Simulation summary

compound & space group & theory & remark & bulk/shear modulus ratio & longitudinal sound velocity [km s⁻¹] & transverse sound velocity [km s⁻¹] & average sound velocity [km s⁻¹] & Θ$_{D}$ [K] & κ$_{min}$ [W/mK] \\
\hline
Mg$_{3}$MnO$_{4}$ & Cmmm, orthorhombic & r2SCAN+U & - & 1.47 & 8.77 & 5.24 & 5.80 & 808 & 2.3 \\
HfCuAl & Imma, orthorhombic & DFT (r2SCAN) & metallic, and in good metals electrons carry most of the heat & 1.60 & 5.15 & 3.00 & 3.33 & 395 & 0.99 \\
CoNiP & F-43m & DFT (r2SCAN) & metallic, and in good metals electrons carry most of the heat & 2.01 & 6.82 & 3.73 & 4.16 & 550 & 1.6 \\
CaAu$_{2}$GaGe & P4/nmm, tetragonal & DFT (r2SCAN) & metallic, and in good metals electrons carry most of the heat & 3.68 & 3.54 & 1.58 & 1.79 & 195 & 0.50 \\
C16H18O3 & P21 & r2SCAN+rVV10 & - & 1.85 & 4.21 & 2.36 & 2.63 & 390 & 1.2 \\
Sc$_{2}$NiS & Cmcm, orthorhombic & DFT (r2SCAN) & metallic, and in good metals electrons carry most of the heat & 2.17 & 6.21 & 3.32 & 3.71 & 428 & 1.1 \\
Mg$_{6}$ZnIn & P4/mmm, tetragonal & DFT (r2SCAN) & metallic, and in good metals electrons carry most of the heat & 2.05 & 4.82 & 2.62 & 2.92 & 315 & 0.74 \\
Gd$_{6}$WO$_{12}$ & R$\bar{3}$, rhombohedral & DFT (r2SCAN) & - & 2.20 & 5.43 & 2.89 & 3.23 & 398 & 1.1 \\
Pb2Fe(CN)6 & P-3 & r2SCAN+rVV10 & - & 1.61 & 3.30 & 1.93 & 2.14 & 255 & 0.64 \\
Tb$_{3}$ONSe$_{2}$ & C2/m, monoclinic & DFT (r2SCAN) & - & 1.77 & 4.34 & 2.46 & 2.74 & 296 & 0.68 \\
Ta2FePd & P4/mmm & DFT (r2SCAN) & metallic, and in good metals electrons carry most of the heat & 2.94 & 4.60 & 2.23 & 2.50 & 300 & 0.82 \\
ScPdGa$_{2}$ & Cmcm, orthorhombic & DFT (r2SCAN) & metallic, and in good metals electrons carry most of the heat & 2.15 & 5.16 & 2.77 & 3.09 & 359 & 0.91 \\